Calculations on the (11-20) surface of GeC5 (P3m1) (5.5 Å film) with r2SCAN yield an electron affinity χ of 4.99 eV. Calculations on RbBSe$_{3}$(0 1 0) surface (P2$_{1}$/c, monoclinic) (film thickness 12.3 Å) with MS2 yield an electron affinity χ of 1.81 eV. With PBEsol, we obtain for a freestanding sheet of Sb$_{4}$SSe$_{2}$Te$_{3}$ (remark: doubtful) an electron affinity χ of 4.69 eV. Calculations on a freestanding sheet of GeTiO$_{3}$ (R$\bar{3}$, rhombohedral) (number of layers: 1) with PBEsol yield an electron affinity χ of 3.90 eV. Calculations on alpha-quartz GeO$_{2}$(0001) surface (film thickness 11.6 Å) with PBE+D3(BJ) yield an electron affinity χ of 4.73 eV. Calculations on a freestanding sheet of ordered InSe$_{0.5}$S$_{0.5}$ (Pm, monoclinic) (layer count 2) with LDA yield an electron affinity χ of 4.97 eV. When Te (P3121) is measured, the electron affinity is 4.44 eV (298 K). With HSE06, we obtain for trigonal Te(0001) surface (film thickness 6.0 Å) an electron affinity χ of 4.79 eV. With r2SCAN+D3(BJ), we obtain for a freestanding sheet of Sn$_{3}$S$_{2}$Se$_{4}$ (C2/m, monoclinic) (layer count 2) an electron affinity χ of 5.23 eV. Calculations on InGaAlN$_{3}$(0 0 1) surface (P2$_{1}$, monoclinic) (film thickness 14.6 Å) with PBE yield an electron affinity χ of 4.29 eV. Calculations on CuBiTeSe(0 1 0) surface (Pmc2$_{1}$, orthorhombic) (film thickness 13.1 Å) with PBE+D3 yield an electron affinity χ of 4.54 eV. With r2SCAN+D3(BJ), we obtain for a freestanding sheet of hexagonal H$_{2}$CdO$_{2}$ (layer count 3) an electron affinity χ of 2.04 eV. With PBE, we obtain for ordered Ge$_{0.75}$Si$_{0.25}$(11$\bar{2}$0) surface (P3m1, trigonal) (H-terminated 8.0 Å slab) an electron affinity χ of 3.35 eV.